| formula | symmetry | case | functional | remark | result |
|---|---|---|---|---|---|
| Ni₃Cu₃Al₂ | P3m1 | substitutional Pd on the Ni site (next to 12 Ni), 16.7% Pd doping | PBEsol+DMFT | - | maximum long-time d-shell magnetic moment in the paramagnetic phase 0.403 μB; maximum equal-time d-shell moment 1.026 μB |
| Mo₃As₂P | R32 | - | SevenNet-l3i5 (machine-learned potential) | - | atomic volume 15.9 Å3/atom |
| LiRuPb₂O₆ | P2₁/c | - | HSE06 | - | density of states N(E) averaged over approximately EF ± 0.4 eV 0.114 states/eV per atom; spin polarization near the Fermi level -41.12 %; largest atomic spin magnetic moment 1.469 μB |
| chalcopyrite silver aluminum telluride | - | substitutional Re on the Ag site, 1 out of 8 | HSE06 | - | energy of substitution 4.64 eV |
| silicon telluride | - | neutral Si-on-Te antisite in a sheet, supercell of 30 atoms | r2SCAN | - | density of states N(E) averaged over approximately EF ± 0.4 eV 0.294 states/eV per atom |
| Zr₂Ni₄ZnAl | P3̄m1 | (101̄0) facet, 10.5 Å thick | r2SCAN | - | density of states N(E) averaged over approximately EF ± 0.2 eV 0.585 states/eV per atom |
| KSnFBr₂ | P2₁/m | - | LDA | doubtful: it includes the strain energy of another functional's geometry | heat of formation -1.87 eV per atom |
| Zn₄Ge₄TeSe₃ | P3m1 | - | HSE06 | doubtful: this method may have relaxed the cell to another structure than the given one | heat of formation 0.01 eV per atom |
| Cs₂TaBrCl₃I₂ | Fmm2 | - | PBEsol | - | transverse elastic wave velocity in the polycrystal 1.142 km s⁻¹; θD from the mean sound velocity 116.0 K |
| Hf₁₂TiAl₃ | P4/mmm | neutral native Hf interstitial, supercell of 32 atoms | r2SCAN | - | density of states N(E) averaged over approximately EF ± 0.4 eV 0.891 states/eV per atom |
| La₂NiSb | Pnma | (010) facet, 11.2 Å thick | PBEsol | - | work function Φ 3.14 eV |
| Ca₅InSi₂ | Fmmm | neutral missing In atom, 32-atom supercell, referenced to the pure elements | MS-B86bl | doubtful: it includes the strain energy of another functional's geometry | ΔEf 1.27 eV |
| Cs₂TeI₄ | I4/mmm | neutral missing Te atom, 28-atom supercell, referenced to the pure elements | r2SCAN | - | ΔEf 1.94 eV |
| silica | P1 | substitutional Cd on the Si site (site 2 of 4), 1 out of 8 | rSCAN | - | total spin magnetic moment of the cell 2 μB; largest atomic spin magnetic moment 0.629 μB |
| Cs₂PdH₄ | P4₂/mnm | neutral missing Pd atom, 28-atom supercell, referenced to the pure elements | LAK | doubtful: it includes the strain energy of another functional's geometry | ΔEf 2.30 eV |
| Ga5N4P | R3m | neutral Ga vacancy (site 2 of 5), 30-atom cell | LDA | - | density of states N(E) averaged over approximately EF ± 0.4 eV 0.267 states/eV per atom |
| Ga₈Sn | I4/mmm | (110) facet, 12.3 Å thick | PBEsol | - | nearest-neighbor distance averaged over all atoms 2.845 angstrom; height difference between the highest and lowest nuclei in the film 10.25 angstrom; shortest interatomic distance d_min 2.775 angstrom |
| potassium astatide | Fm3̄m | neutral missing K atom, supercell of 32 atoms | mBEEF | - | total spin magnetic moment of the cell 1.003 μB; largest atomic spin magnetic moment 0.103 μB |
| In4GaAs2Sb3 | Imm2 | (010) surface, 8.9 Å film | PBEsol | - | computed band gap 0.31 eV |
| Mg₈Rh₂Au | C2/m | - | r²SCAN+SOC | doubtful: it includes the strain energy of another functional's geometry | heat of formation -0.38 eV per atom |
| Y₂RhAl₄Ge₂ | I4/mmm | (100) facet, 8.3 Å thick | N12 | doubtful: it includes the strain energy of another functional's geometry | surface formation energy 1.52 J/m^2 |
| Y6MnSn2 | - | (10-10) film, about 14 Å thick (on the ordered crystal's own axes) | HSE12 | - | magnetic moment per atom 0.00 μB per atom |
| BaInGe | P3m1 | (112̄0) facet, 9.1 Å thick | mBEEF | - | density of states N(E) averaged over approximately EF ± 0.2 eV 0.594 states/eV per atom |
| Ti₅MoCu₂ | I4/mmm | (100) facet, 6.7 Å thick | r2SCAN | - | nearest-neighbor distance averaged over all atoms 2.618 angstrom; height difference between the highest and lowest nuclei in the film 4.643 angstrom; shortest interatomic distance d_min 2.572 angstrom |
| Ir₃Ni | Pmmm | - | PBEsol | - | density of states N(E) averaged over approximately EF ± 0.2 eV 1.125 states/eV per atom; mean carrier speed at the Fermi energy 3.455 10⁵ m/s; modulus of rigidity (Hill average) 186.8 GPa; Hill Young's modulus EH 475.6 GPa; Hill-averaged Poisson ratio 0.273; polycrystalline longitudinal sound velocity 5.478 km s⁻¹ |
| Ca₄MgIn₃ | R3̄m | substitutional Hg on the In site (14-fold site), 1 out of 12 | v2-sregTM | - | density of states N(E) averaged over approximately EF ± 0.4 eV 0.507 states/eV per atom |
| MgPd14In | P4/mmm | neutral In-on-Pd antisite (site 4 of 5), 32-atom cell | LDA | - | density of states N(E) averaged over approximately EF ± 0.4 eV 1.123 states/eV per atom |
| GaAl₄N₅ | Immm | (001) facet, 21.7 Å thick | LDA | doubtful: it includes the strain energy of another functional's geometry | surface formation energy 3.48 J/m^2 |
| LaPtAuAl₅ | Imm2 | (100) facet, 8.3 Å thick | r²SCAN+rVV10 | doubtful: it includes the strain energy of another functional's geometry | surface formation energy 1.45 J/m^2 |
| rock-salt YTe | Fm-3m | - | rev-vdW-DF2 | - | density of states N(E) averaged over approximately EF ± 0.4 eV 0.549 states/eV per atom; modulus of rigidity (Hill average) 22.70 GPa; Hill Young's modulus EH 61.07 GPa; elastic stiffness coefficient c11 163.7 GPa; elastic stiffness coefficient c12 16.66 GPa; elastic stiffness coefficient c44 7.40 GPa |
| Ca₄Bi₄O₈IBr₃ | Cm | - | MACE-MPA-0+D3(BJ) (machine-learned potential) | - | transverse elastic wave velocity in the polycrystal 1.668 km s⁻¹; θD from the mean sound velocity 204.4 K |
| ScZrF6 | Fm-3m | - | r2SCAN | - | density of states N(E) averaged over approximately EF ± 0.4 eV 0.610 states/eV per atom |